compound & case & functional & remark & result \\
\hline
NO adsorbed on bare TiSi2(001), Strukturbericht type C54 & molecular adsorbate, areal density 0.64 nm⁻² & RPBE & the thin slab distorts; the surface is metastable, as it has a lower form; at best metastable, as a reacted form is lower in r2SCAN+rVV10 & shortest O-Ti bond length between adsorbate and surface 1.95 angstrom \\
BuOH adsorbed on TiN(111), with a full layer of O in the places of the next N & molecular adsorbate, areal density 1.08 nm⁻² & vdW-DF2 & an idealized termination; a bond of the surface opens & shortest O-Ti bond length between adsorbate and surface 2.10 angstrom \\
SiMe3(OMe) adsorbed on bare anatase TiO2(101) & coverage 0.86 per nm², intact & r²SCAN+rVV10 & - & shortest O-Ti bond length between adsorbate and surface 2.27 angstrom; largest change in Si-O bond length on adsorption 0.059 angstrom; largest change in C-O bond length on adsorption 0.040 angstrom; largest change in Si-C bond length on adsorption -0.011 angstrom \\